Computed values

transition-state theory on r2SCAN+rVV10 gives the reaction [C2F3O2]* + Ru(EtCp)2 → EtCp* + [C2F3O2]Ru(EtCp) (Ru(EtCp)2 = bis(ethylcyclopentadienyl)ruthenium) at a full inhibitor layer of CF3COOH (bound by CF3COOH + OH* → C2O2F3* + H2O; 3.4 per nm²) on OH-terminated amorphous SiO2 (4.1 OH nm⁻²) (1.45 nm² supercell, gas pressure 10 Pa) (remark: not checked against measurements; from a constrained structure, not a true saddle; one patch of a glass that a learned potential made; the slab has a lower form; with estimated vibrations) a log10 of the reverse rate constant in s⁻¹ (250 °C) of 6.5 and a log10 of the reaction probability per collision (250 °C) of -33.4.

HSE predicts that BeO in the B4 (wurtzite) structure (variable-cell relaxation to zero stress) (remark: this method missed its lab check) has a calculated band gap of 9.65 eV.

PBEsol (partly with r2SCAN force constants) + T-matrix and Boltzmann transport predicts that the point defect Sn_{Ga} in gallium antimonide (charge state +1, free-carrier scattering neglected, defect concentration 1 × 10²⁰ cm⁻³) (remark: the same calculation in r2SCAN missed its lab check on dopants that give free carriers; the host's gap nearly or wholly closes in this functional) has a lattice thermal conductivity at 300 K (with only the defect's mass change) of 25.2 W/(m K).

r2SCAN+rVV10 predicts that the reaction SiHCl3(g) → SiHCl2* + Cl* (dissociative adsorption) at the two atoms of one dimer (bare Si and bare Si) on Si(001)-2×1 with H background coverage around the reaction site and one Sn atom just beneath that site (2.36 nm² supercell) (remark: not checked against measurements) has an adsorption energy before reaction (negative if bound) of -0.38 eV and a reaction energy (from the separated reactants to the product) of -2.42 eV.

RPBE//rev-vdW-DF2 predicts that the decomposition of adsorbed HN(CH3)2 to adsorbed N(CH3)2 and adsorbed H on silicon-terminated HfSi(210) (indexed with b < c < a) has an activation barrier from the adsorbed reactant of 1.15 eV and an energy of the transition state relative to the gas-phase reactant of 0.36 eV.

r2SCAN+rVV10 gives the reaction [C8H17O3P]H* + RuO4 → [C8H17O3P]ORuO2(OH)* at a full inhibitor layer of octylphosphonic acid (bound by OctPO3H2 + NH2* → PC8H18O3* + NH3; 4.3 per nm²), less one molecule per cell, on amorphous Si3N4 with 4.3 NH2 and 4.3 NH per nm² (1.16 nm² cell) (remark: an unconfirmed saddle; one patch of a glass that a learned potential made; the reference layer relaxed to a lower form; the slab has a lower form) a Bader charge of the reacting C atom at the transition state of -0.77 e and a Bader charge of the reacting H atom at the transition state of 0.43 e.

r2SCAN+rVV10//rev-vdW-DF2 gives an adlayer of PhEt on Ru(10-15) (1.69 nm² cell, PhEt: ethylbenzene) (remark: not checked against measurements) a mean adsorption energy per adsorbate (negative if bound) (0.6 per nm²) of -3.15 eV, a mean adsorption energy per adsorbate (negative if bound) (1.2 per nm²) of -2.97 eV, a mean adsorption energy per adsorbate (negative if bound) (1.8 per nm²) of -2.94 eV and a mean adsorption energy per adsorbate (negative if bound) (2.4 per nm²) of -2.84 eV.

LAK with a full core hole on r2SCAN geometries gives an O atom (neighbours Ga at 1.81 Å (which has 4 O), In at 2.11 Å (5 O), In at 2.24 Å (6 O)) in amorphous InGaZnO_x (In/Ga/Zn molar ratio 1/3/2) (non-defective cell, melt-quench realization 4, spectrum broadened by 1 eV, photon energies calibrated using the experimental ZnO peak) (remark: not checked against measurements; a learned potential made the glass) a peak cross-section of the O K-edge absorption (1st of 4 peaks) of 1.02 Mb, a peak cross-section of the O K-edge absorption (2nd of 4 peaks) of 0.66 Mb, a peak cross-section of the O K-edge absorption (3rd of 4 peaks) of 0.70 Mb and a peak cross-section of the O K-edge absorption (4th of 4 peaks) of 0.42 Mb.

PBEsol + Landauer transport predicts that the fcc Cu Σ7(321)[-111] symmetric tilt GB with Al solute (Cu-site substitution, solute areal density 4.18 nm⁻²) (remark: the same calculation in r2SCAN missed its lab check on pure metals' clean boundaries; may not be converged) has a specific resistance added to the clean boundary's of 0.035 fΩ m², a specific resistance of 0.190 fΩ m², a mean electron reflection probability of 17.9 % and a Landauer conductance per area of 0.9405 ×10¹⁵ S/m².

ωB97M-V/SMD//B3LYP-D4 with 12 explicit outer waters and a learned potential's vibrations predicts that the aqueous conversion of [Ba(C4H4O6)(H2O)7] (bicapped square antiprismatic, singlet, ligand bound by 2 alcohol OH and 1 carboxyl O, protonated at coordinated alcohol O ×2) to [Ba(C4H4O6)(H2O)5] (dodecahedral, singlet, ligand bound by 2 alcohol OH and 1 carboxyl O, protonated at coordinated alcohol O ×2) (balanced by liquid water; ligand, in any protonation state: L-tartrate) (remark: not checked against measurements; unsure by about 10 kJ/mol) has a standard Gibbs energy change at 25 °C of 11.0 kJ/mol.

r2SCAN+rVV10 gives one N2 molecule in amorphous C96H54 (a-C:H, [H] = 36 at.%) (energetically preferred site in one glass model, centered 2.15 Å from the nearest atom of the unperturbed network, closest approach N–H at 2.16 Å, guest at rest) (remark: the glass is a bond-switching model; for the intact gas, which may also react with the glass) a harmonic wavenumber of the guest with the glass held still (highest mode) of 2410 cm-1, a harmonic wavenumber of the guest with the glass held still (2nd highest mode) of 270 cm-1, a harmonic wavenumber of the guest with the glass held still (3rd highest mode) of 220 cm-1, a harmonic wavenumber of the guest with the glass held still (4th highest mode) of 190 cm-1, a harmonic wavenumber of the guest with the glass held still (5th highest mode) of 170 cm-1 and a harmonic wavenumber of the guest with the glass held still (6th highest mode) of 80 cm-1.

r2SCAN+rVV10 gives the band of the bend of GeH bonded to three Ge (2 modes per cell) at the reacting site before the step O-H* + Hf(NMe2)4 → O-Hf(NMe2)3* + HNMe2 on fully passivated Ge(100)-2×1 with one OH on each dimer atom along one side of the row and one H on each along the other (1.3 nm² surface cell) a harmonic wavenumber of the band's lowest mode of 530 cm-1 and a harmonic wavenumber of the band's highest mode of 555 cm-1.

RPBE on rescaled r2SCAN geometries gives H bound to a monovacancy in molybdenum (#229) (hydrogen with 5 Mo in its first coordination shell) a binding energy of interstitial H to the vacancy (positive if they attract, without zero-point energy) of 0.96 eV and a binding energy of interstitial H to the vacancy (positive if they attract, with zero-point energy from r2SCAN) of 1.09 eV.

harmonic transition-state theory on rev-vdW-DF2 gives the loss of F from Al(N(CH3)2)3F* to form Al(N(CH3)2)3* + F* on the IrAl(110) facet with a mixed aluminum–iridium top layer (remark: this method missed its lab check on barriers) a log10 of the forward rate constant in s⁻¹ (200 °C) of 4.2, a log10 of the forward rate constant in s⁻¹ (300 °C) of 5.9, a log10 of the forward rate constant in s⁻¹ (400 °C) of 7.1 and a log10 of the backward rate constant in s⁻¹ (300 °C, per site at unit coverages) of 7.4.

RPBE//r2SCAN+rVV10 predicts that the etch reaction TiO2(s) + 4 HCOOH(g) → Ti(HCOO)4(g) + 2 H2O(g) of bulk TiO2 (P42/mnm) (remark: only r2SCAN+rVV10 has a lab check's verdict) has an overall reaction energy per atom removed of 0.65 eV.

HSE06 on r2SCAN geometries gives the O atom (of those within 4 Å) whose 1s level changes most at an O vacancy (charge 0) in amorphous InGaZnO_x (In/Ga/Zn molar ratio 4/1/1) (remark: such values missed their lab check; a learned potential made the glass; some sites may ionize in a larger cell; some sites aren't minima in HSE06; some sites include a lasting rearrangement of the glass) a size of the quadrupole coupling C_Q of ¹⁷O (mean over 12 sites) of 3.72 MHz, a size of the quadrupole coupling C_Q of ¹⁷O (lowest of 12 sites) of 1.13 MHz, a size of the quadrupole coupling C_Q of ¹⁷O (highest of 12 sites) of 5.94 MHz and a scatter (1σ) of the size of the quadrupole coupling C_Q of ¹⁷O (over 12 sites) of 1.50 MHz.

GGA-PBEsol gives the band of the Si-Si stretch of SiH2 bonded to two Si (mixed with the motion of the slab's own bonds; the lower in wavenumber of 2 such; one mode per cell) at the reacting site before the step SiH2* → Si* + H2(g) (bridging the two atoms of one dimer (Si and Si)) on otherwise clean Si(001)-2×1 (2.4 nm² cell) (remark: less sure, as it couples to atoms that were held) a harmonic wavenumber of 412 cm-1.

r2SCAN+rVV10 predicts that a single Ru adatom on freestanding graphene with a divacancy passivated by 4 H atoms, one per edge atom (relaxed adsorbed position, 74 atoms per periodic cell of the sheet) has a work function (on the atom's side) of 3.92 eV.

rev-vdW-DF2 predicts that SiI2CH3 on Si-terminated tetragonal WSi2(112) (remark: this method missed its lab check) has a formation energy (against CH4(g), SiH4(g), HI(g) and H2(g)) of -2.66 eV.

LAK on r2SCAN geometries predicts that an O vacancy (charge +1; the missing O was bonded to 2 In, 1 Ga and 1 Zn; nearest metals Zn at 2.1 Å, In at 2.2 Å, In at 2.3 Å, Ga at 2.5 Å and In at 3.3 Å) in amorphous In-Ga-Zn oxide (In:Ga:Zn = 1:2:1) (remark: not checked against measurements; a learned potential made the glass; this form is never the stable one in HSE06) has a standard deviation of the whole ESR pattern from In, Ga and H hyperfine splittings of 145.8 mT, a standard deviation of the whole ESR pattern from In, Ga and H hyperfine splittings (without the nucleus that adds most) of 28.8 mT and a participation ratio of the spin (as a share of a cell of about 170 atoms) of 0.072.

RPBE//rev-vdW-DF2 gives the reaction Rh(EtCp)(cod)* → Rh(cyclo[C(CHCH3)CHCHCHCH])(cod)* + H* on Rh(111) (cod: 1,5-cyclooctadiene) an energy of the transition state relative to the gas-phase reactant of 1.07 eV.

scalar-relativistic PBE0 gives an isolated pair of neutral Ne and Br atoms (lowest electronic state found, relative to the separate atoms) (remark: not checked against measurements) an interaction energy (0.45 Å apart) of 971.7 eV, an interaction energy (0.5 Å apart) of 723.7 eV, an interaction energy (0.6 Å apart) of 424.7 eV, an interaction energy (0.7 Å apart) of 252.1 eV, an interaction energy (0.8 Å apart) of 149.1 eV and an interaction energy (0.9 Å apart) of 90.01 eV.

PBE0-D3(BJ) gives gaseous IrCp(chd) (chd: 1,3-cyclohexadiene) a shortest Ir-C distance (centre to ligand) of 2.103 Å, a longest Ir-C distance (centre to ligand) of 2.257 Å, an intrinsic atomic orbital charge on the central Ir of 0.76 e and a Bader charge on the central Ir of 0.54 e.

r2SCAN+rVV10 predicts that HfO2 (polar orthorhombic, Pca2_1) co-doped with Gd on 6.25% and Ce on 3.12% of cation sites, with charge-compensating vacancies on 1.56% of the O sublattice (no applied stress, Hf29Gd2CeO63 quasirandom supercell (one configuration), homogeneous reversal via polar-spacer layer interchange) (remark: not checked against measurements) has an energy of the reversed state relative to the start, with the dopants left in place of 23.2 meV per formula unit and a spontaneous polarization (half the charge switched along c) of 46.5 μC/cm².

PBEsol on r2SCAN geometries predicts that an extra Zn atom in fluorosilicate glass (SiOF) with 7% F (in charge state 0, mean value across supercells) (remark: not checked against measurements; the glass is a bond-switching model) has a barrier to migrate 10 Å from its lowest site of 0.86 eV.

harmonic transition-state theory on optB88-vdW//rev-vdW-DF2 gives CHC* → C2* + H* on N/Ti-terminated TiN(100) (remark: the same calculation in rev-vdW-DF2 missed its lab check on barriers) a log10 of the forward rate constant in s⁻¹ (200 °C) of -9.2, a log10 of the forward rate constant in s⁻¹ (300 °C) of -5.5, a log10 of the forward rate constant in s⁻¹ (400 °C) of -2.8 and a log10 of the backward rate constant in s⁻¹ (300 °C, per site at unit coverages) of 7.5.

r2SCAN-D4/SMD//B3LYP-D4 gives Si–Br cleavage of SiH3-Br by F⁻ (in water) (3 extra explicit H2O, [etchant] = 1 M, associative pathway) (remark: this method missed its lab check; the change with temperature is unreliable; rough, as its top isn't a saddle) a log10 of the Eyring rate per bond in s⁻¹ (80 °C, 1 mol/L of etchant) of 7.4.

ωB97M-V//ωB97X-D3(BJ) gives the gas-phase dissociative electron attachment e⁻ + MoH5 → MoH4 + H⁻ (remark: not checked against measurements) a thermochemical threshold energy at 0 K of 1.31 eV.

r2SCAN with semicore states predicts that an O atom (bonded to 1 In, 2 Ga and 1 Zn at 1.88 to 2.41 Å) in a-InGaZnO4 cooled at a rate of 3 × 10¹² K/s (non-defective cell, melt-quench realization 8) (remark: such values missed their lab check; a learned potential made the glass) has a quadrupole coupling C_Q of ¹⁷O of 4.18 MHz.

PBEsol ΔSCF on r2SCAN+rVV10 geometries predicts that a C atom (bonded to 3 H and C; one of 3 alike) of intact adsorbed tBuNH2 on amorphous Al2O3 with 7.2 OH per nm² (coverage 0.90 per nm²) (remark: not checked against measurements; one small patch, and a learned potential made the glass; the surface is metastable, as it has a lower form) has a core-level C 1s binding-energy shift (relative to C bonded to 3 H and C in gaseous tBuNH2) of 0.17 eV.

HISS predicts that vacant O site in amorphous In–Ga–Zn oxide (In:Ga:Zn = 1:1:4) (N = 156 atoms, sample 3) (remark: a learned potential made the glass; not checked against measurements; the highest saddle's energy is only estimated) has a long-range migration barrier from the deepest site (charge +2) of 1.71 eV.

r2SCAN+rVV10 gives the reaction Ni(CO)4 → Ni(CO)3* + CO* (dissociative adsorption) on Ir(111) clean surface (1.02 nm² supercell) (remark: not checked against measurements) an adsorption energy before reaction (negative if bound) of -4.02 eV and a reaction energy (from the separated reactants to the product) of -4.48 eV.